{"formula": "MoSi2 on a GaAs(100) substrate", "xc": "DFT-r2SCAN", "interfacial energy [J m-2]": 2.16}
{"formula": "Hf3Ge2 on a Si(100) substrate", "xc": "DFT-r2SCAN", "interfacial energy [J m-2]": 0.577}
{"formula": "NiGe on AlP(110)", "xc": "DFT-r2SCAN", "interfacial energy [J m-2]": 1.25}
{"formula": "Pt2Si on an InP(100) substrate", "xc": "DFT-r2SCAN", "interfacial energy [J m-2]": 0.839}
{"formula": "NbSi2 on a Ge(110) substrate", "xc": "DFT-r2SCAN", "interfacial energy [J m-2]": 1.28}
{"formula": "Hf5Ge3 on a Si(111) substrate", "xc": "DFT-r2SCAN", "interfacial energy [J m-2]": 0.682}
{"formula": "HfGe2 on a CdTe(001) substrate", "xc": "DFT-r2SCAN", "interfacial energy [J m-2]": 0.357}
{"formula": "Sb on a BeTe(110) substrate", "xc": "DFT-r2SCAN", "interfacial energy [J m-2]": 0.718}
{"formula": "SrGe on a SiGe(110) substrate", "xc": "DFT-r2SCAN", "interfacial energy [J m-2]": 0.619}
{"formula": "CaSi on a Ge(111) substrate", "xc": "DFT-r2SCAN", "interfacial energy [J m-2]": 0.226}
{"formula": "Pb on GaSb(001)", "xc": "DFT-r2SCAN", "interfacial energy [J m-2]": 0.421}
{"formula": "In on a Ga2AsSb(110) substrate", "xc": "DFT-r2SCAN", "interfacial energy [J m-2]": 0.308}
{"formula": "NiSi2 on an In2AsP(001) substrate", "xc": "DFT-r2SCAN", "interfacial energy [J m-2]": 0.986}
{"formula": "Lu on a Ge(111) substrate", "xc": "DFT-r2SCAN", "interfacial energy [J m-2]": -2.88}
{"formula": "NbSi2 on a SiGe(110) substrate", "xc": "DFT-r2SCAN", "interfacial energy [J m-2]": 1.43}
{"formula": "TiN on an InGaAs2(110) substrate", "xc": "DFT-r2SCAN", "interfacial energy [J m-2]": 1.82}
{"formula": "ZrB2 on an AlGaSb2(001) substrate", "xc": "DFT-r2SCAN", "interfacial energy [J m-2]": 1.91}
{"formula": "Zr5Si3 on an In2AsP(001) substrate", "xc": "DFT-r2SCAN", "interfacial energy [J m-2]": -0.197}
{"formula": "HfSi on a Si(110) substrate", "xc": "DFT-r2SCAN", "interfacial energy [J m-2]": 1.43}
{"formula": "C49-TiSi2 on an InAlAs2(110) substrate", "xc": "DFT-r2SCAN", "interfacial energy [J m-2]": 0.550}
{"formula": "Gd3Si5 on a BeTe(001) substrate", "xc": "DFT-r2SCAN", "interfacial energy [J m-2]": -0.555}
{"formula": "Rh on a GaSb(100) substrate", "xc": "DFT-r2SCAN", "interfacial energy [J m-2]": -0.388}
{"formula": "Ba on Si(001)", "xc": "DFT-r2SCAN", "interfacial energy [J m-2]": -0.447}
{"formula": "NiSi2 on Cd2SeTe(001)", "xc": "DFT-r2SCAN", "interfacial energy [J m-2]": 0.972}